Computed values

SrReN3 (R3m) by r2SCAN -> magnetization M 0.00 Bohr magnetons per atom
PtSc₂TcO₆ (Cmmm) by r2SCAN -> magnetization M 0.00 Bohr magnetons per atom
LiZn₂ReN₄ (Pmn2₁) by PBE -> magnetization M 0.00 Bohr magnetons per atom
Ba₂Cu₃P₄ (Ibam) by r2SCAN -> magnetization M 0.00 Bohr magnetons per atom